Crystal	Space group	Theory	Remark	Result
P6/mmm LaGa2(0001) on Fm-3m Cu(100), fit 4	-	r²SCAN+rVV10	-	W_sep 2.78 J/m²; closest atomic contact across the interface 2.42 angstrom; work function difference (LaGa2 minus Cu) -0.202 eV
HgNi2S3	P-3m1	DFT-r2SCAN	-	bulk modulus B0 67 GPa
LaSi/GaSb(001) interface	-	r²SCAN with HSE06 band edges	this method failed a lab check: a barrier's change between two contacts on one III–V crystal; this method failed a lab check: a barrier's change between two nitrides or other such compounds on Si or Ge	Ec − EF at the interface 0.0223 eV; EF − Ev at the interface 0.515 eV
Pt(111) on a BeO(0001)B substrate, coincidence cell 3	-	r²SCAN+rVV10	-	closest atomic contact across the interface 2.39 angstrom; interface dipole potential step ΔV 2.11 eV